| compound | case | theory | closest molybdenum–carbon distance, charge state +2 [Å] | Mo displacement from the ideal lattice site, charge state +2 [Å] | closest molybdenum–carbon distance, charge state +1 [Å] | Mo displacement from the ideal lattice site, charge state +1 [Å] | closest molybdenum–carbon distance, charge state 0 [Å] | Mo displacement from the ideal lattice site, charge state 0 [Å] |
|---|---|---|---|---|---|---|---|---|
| 4H-silicon carbide | Mo at the Si position, lattice site of multiplicity 2 and Wyckoff letter a, bonded to 4 C, bond lengths averaging 1.88 Å | HSE06 | 1.94 | 0.05 | 1.97 | 0.07 | 2.02 | 0.09 |